Calculated properties

InP (F-43m), P PKA, bonded to 4 In, 144-atom cell at 0 K, kicked along [-0.08 -1 -0.75], 33° from pointing at a bonded neighbour, on a line that passes 0.7 Å from the P atom 4.1 Å ahead
functional: r2SCAN molecular dynamics
highest kinetic energy reached by any atom except the primary knock-on atom after a recoil of 17.2 eV: 2.7 eV

NTi2 (P4_2/mnm), interstitial P (P_i), P takes a site of N and pushes that atom out, under 1 bar each of PH3 and H2, if no compound forms
functional: r2SCAN
remark: not checked against measurements; the lowest interstitial has a host atom off its site, which may take a high barrier to reach; in the undisturbed crystal it would dissolve less, bind to vacancies more strongly and perhaps move faster; beyond the dilute limit, so only a formal value
log10 of the equilibrium concentration of dissolved P in atoms per host atom at 800 °C: -1.6

hydroxylated hexagonal La2O3(0001), with 10.0 OH per nm², C atom (in C2H5Al; bonded to 3 H and C) of the adsorbed product of the step O-H* + O-AlEt2* → (O)2AlEt* + C2H6 (earlier: AlEt3 monomer binds at O-H and loses Et as C2H6), coverage 0.83 per nm²
functional: r2SCAN ΔSCF on r2SCAN+rVV10 geometries
remark: not checked against measurements; one of several forms of this termination; the surface is metastable, as it has a lower form; the product may have lower forms
C 1s initial-state shift with respect to C bound to 3 H and C in the gas-phase AlEt3 molecule: -0.81 eV

a-InGaZnO (In:Ga:Zn = 2:1:3), O atom (bonded to 3 In at 2.09 to 2.14 Å), defect-free, quenched sample 6
functional: r2SCAN
remark: such values missed their lab check; a learned potential made the glass
¹⁷O C_Q: 5.21 MHz
asymmetry parameter of the nuclear quadrupole interaction: 0.31

amorphous In-Zn-O with In:Zn = 5:1, H atom (neighbours In at 1.87 Å (which has 5 O), In at 1.99 Å (4 O); nearest O at 2.43 and 2.67 Å) at an O vacancy with one H 3.7 Å away (charge -1; as H on metal; the missing O was bonded to 3 In; the metals nearest to the vacant site are In at 1.9 Å, In at 2.0 Å, In at 2.4 Å, In at 2.7 Å and Zn at 4.0 Å)
functional: LAK on r2SCAN geometries
remark: such values missed their lab check, which had only other elements; a learned potential made the glass; the structure isn't a minimum in HSE06; it may ionize in a larger cell; metals trap two of the electrons, and in HSE06 such forms are almost never as stable as charge +1
²H quadrupolar coupling constant (C_Q): 0.038 MHz
asymmetry parameter of the nuclear quadrupole interaction: 0.89

zinc blende GeSi, substitutional Co impurity at the Si site (CoSi), an ordered alloy, charge 0, spin 1/2, about C3v symmetry, nucleus: Si with 4 Ge at 2.39 to 2.41 Å, 3.97 Å from the atom with the most spin, mean of 3 alike
functional: DD-PBE0 on HSE06 geometries
remark: may be spin-contaminated
local spin population from Voronoi analysis: 0.017 electrons

bare W(110), gain peak (mostly the antisymmetric deformation of CH3 bonded to C) in the infrared difference spectrum (after less before, reacting groups only, field normal to the surface, 20 cm-1 line width) of the step Ru(dmbd)(CO)3 → Ru(dmbd)(CO)2* + CO* (dmbd = 2,3-dimethylbutadiene), 1.1 nm² cell
functional: r2SCAN+rVV10
remark: not checked against measurements; the product may have lower forms
per-cell gain in infrared absorption intensity, given as that of one equally tall line: 6.4 km/mol

N_Si defect near the SiO2/4H-SiC(11-20) interface after nitridation of the SiO2, 2.3 Å into the 4H-SiC from interface 1
functional: TASK
remark: one site in one model; includes a wider rearrangement of the stack; the same calculation in HSE06 missed its lab check
(+1/0) charge transition level above the VBM of 4H-SiC: 1.55 eV

gaseous InCl3(AsH3), name: (arsine)trichloroindium
functional: G0W0@ωB97X-D3(BJ)//ωB97X-D3(BJ)
remark: not checked against measurements
binding energy of occupied level 8 counted down from the HOMO, degenerate levels counted once: 23.7 eV
binding energy of occupied level 9 counted down from the HOMO, degenerate levels counted once: 24.4 eV
binding energy of occupied level 10 counted down from the HOMO, degenerate levels counted once: 25.6 eV
binding energy of occupied level 11 counted down from the HOMO, degenerate levels counted once: 25.9 eV

hydroxylated monoclinic-phase HfO2 (-111), OH site density 2.3 per nm² terminal plus 2.3 per nm² bridging, reaction O-Hf(NEtMe)3* + O → O-HfO(NEtMe)2* + NEtMe (ligand's substitution by a radical; following O-H* + Hf(NEtMe)4 → O-Hf(NEtMe)3* + HNEtMe; the grafted Hf is bonded to two O of the surface), 1.31 nm² cell
functional: r2SCAN+rVV10
remark: not checked against measurements
reaction energy from separated reactants to separated products: -2.68 eV
E_rxn at the most stable site found (separated products vs. separated reactants): -2.75 eV

interstitial oxygen near the interface between amorphous Al2O3 and the underlying amorphous In3GaZn2O8, 1.5 Å into the amorphous Al2O3 from interface 2, bonded to 2 O at charge +2, bonded to 2 Al + 1 Ga at charge -2
functional: HISS
remark: one site in one model; shallow levels aren't counted; the defect moves or rebonds away from this site; its depth differs with its charge
energetically favored charge state with the Fermi level at the top of the valence band of amorphous In3GaZn2O8: 2 e
stable defect charge for the Fermi level at the bottom of the conduction band of amorphous In3GaZn2O8: -2 e

InF3(01-12), ligand transfer F* + TiCl4 → Cl* + TiFCl3, which hands Cl to a top In atom (originally bonded to 6 F; already with 2 Cl in place of as many F), 1.17 nm² cell
functional: HSE06-D3(BJ)//r2SCAN+rVV10
remark: r2SCAN+rVV10 missed its lab check on barriers; a higher saddle may lie on the way; a lower path may exist; no saddle was found; the ligand ends on another atom
maximum energy climb along the path through desorption, from any state to a later one: 1.54 eV

OZn, vacancy–S defect pair (VO–SO), in the lowest form on its migration path
functional: r2SCAN
remark: a rival form or path lies close; not checked against measurements
minimum principal component of the elastic dipole tensor, charge state +2, Fermi level at the valence band maximum (positive for expansion): 19.7 eV
elastic dipole P_mid (intermediate eigenvalue, positive for outward expansion of the crystal), charge +2, E_F = VBM: 25.2 eV
maximum principal elastic dipole, charge +2, E_F − E_VBM = 0 (positive for expansion): 26.7 eV

Si(111), with one H on each top Si atom, etch step (*Si)3Si(CH3) + HF(g) → (*Si)2SiF(CH3) + *SiH (HF breaking the Si-Si back bond), 1.15 nm² cell
functional: HSE06-D3(BJ)//r2SCAN+rVV10 with a ωB97M-V cluster correction
remark: not checked against measurements
E_ads of the reactant (negative if bound): -0.13 eV
relative energy of the product (separated reactants = 0): -0.23 eV

a free-standing (100) film of 3 cation layers cut from polar orthorhombic (Pca21) ZrO2, polar axis c, bare
functional: r2SCAN on r2SCAN+rVV10 geometries
remark: not checked against measurements; it may have no barrier to the lower form; only metastable
γ_surf (mean of both faces): 1.91 J/m²
energy measured from that of the bulk P21/c monoclinic structure: 1070.5 meV per cation
magnitude of the vacuum-level step across the film: 0.23 eV

Ge(111) with every top Ge atom bearing a single H, etch step (*Ge)3GeBr + HF(g) → (*Ge)2GeBrF + *GeH (HF breaking the Ge-Ge back bond), 1.25 nm² cell
functional: r2SCAN+rVV10
change in zero-point energy from the adsorbed state to the transition state: -0.14 eV
ΔZPE of the transition state relative to the separated reactants: -0.08 eV
zero-point energy change upon adsorption prior to reaction: 0.05 eV
ZPVE correction to ΔE_rxn (product relative to separated reactants): 0.00 eV

a-SiO2 with 4.1 surface OH sites per nm², band of the bend of OH bonded to Si (one mode per cell) at the reacting site before the step O-H* + (O)2HfCl2* → (O)3HfCl* + HCl (earlier: HfCl4 binds at O-H and loses Cl as HCl, then the grafted group loses Cl as HCl to another O-H), 1.5 nm² cell
functional: r2SCAN+rVV10
remark: such values missed their lab check in r2SCAN+rVV10; one small patch, and a learned potential made the glass
harm. freq.: 898 1/cm

clean (010) face of orthorhombic NiSi (Pnma, shortest axis b), surface Si atom (bonded to 4 Ni and Si, and to Si of the adsorbate; 0.1 Å above the adsorbate-free surface's top heavy atom; one of 2 alike) beside intact adsorbed SiCl2, coverage 0.89 per nm²
functional: RPBE ΔSCF on r2SCAN+rVV10 geometries
remark: its lab check passed, but had no case like this; the thin slab distorts; the surface is metastable, as it has a lower form; at best metastable, as a reacted form is lower
Si 2p3/2 BE (vs. E_F, one-point calibration to experiment): 99.16 eV
Si 2p3/2 binding energy shift relative to the substrate peak: -0.51 eV

step MoOCl3* + Zn* → MoOCl2* + ZnCl* on Mo(110) with a preadsorbed Zn coverage of 14.3 nm⁻², 1.12 nm² cell
functional: r2SCAN+rVV10//rev-vdW-DF2
remark: the same calculation in rev-vdW-DF2 missed its lab check on clean surfaces' barriers; a lower minimum lies just before the saddle; the top lies below the separated reactants or products
reaction barrier referenced to the separately adsorbed reactants: -0.07 eV

interstitial H atom near the interface of a GeO2 layer on Ge(110), 0.9 Å into the amorphous GeO2 from interface 2, bonded to 1 O at charge +1, bonded to 1 O at charge -1
functional: HISS
remark: one site in one model; shallow levels aren't counted; includes a wider rearrangement of the stack; the H stays a proton, with its electrons on the stack's own atoms
q(E_F = E_VBM), Ge: 1 e
stable charge state at the Ge CBM: -1 e

monoclinic Ga2O3, H–Fe defect pair (H_i–Fe_Ga), in its lowest form at each charge
functional: r2SCAN
remark: the supercell may bias an open shell's anisotropy; not checked against measurements
slope of the defect formation energy versus biaxial strain in the (001) plane (tensile positive) for charge state 0: -128 meV/%
strain coefficient of the formation energy for uniaxial stress along [100], tension positive, charge state q = 0: -41 meV/%

hydroxylated alpha-Al2O3 (0001) surface with 15.3 bridging OH groups per square nanometre, reaction O-H* + Sb(NMe2)3 → O-Sb(NMe2)2* + HNMe2 (first ligand exchange), 1.37 nm² cell
functional: r2SCAN+rVV10
ΔE_ZPE of the intrinsic activation barrier (adsorbed state → TS): -0.02 eV
ZPE(TS) − ZPE(separated reactants): -0.02 eV
ZPE shift of the initial-state adsorption energy (before reaction): 0.00 eV
difference in zero-point energy between the separated products and the separated reactants (products minus reactants): -0.02 eV

N2O adsorbed on fluorinated anatase TiO2(101), with 5.2 terminal F and 5.2 bridging F per nm², coverage 0.86 per nm², intact
functional: RPBE-D3//r2SCAN+rVV10
remark: not checked against measurements
electronic adsorption energy ΔE_ads, exothermic negative: -0.18 eV

MgZnO2 (Pmc21) with Al on 12.5% of the Mg sites (2.6×10²¹ cm⁻³), ordered alloy, periodic array of neutral dopants, at the undoped r2SCAN lattice, no spin-orbit coupling
functional: r2SCAN
remark: the same calculation in HSE06 missed its lab check
height of the Fermi level above the valence band top: 4.139 eV
blue shift of the absorption edge: 1.508 eV
optical effective mass of the conduction electrons: 0.601 m₀
bare free-carrier plasmon energy: 2.46 eV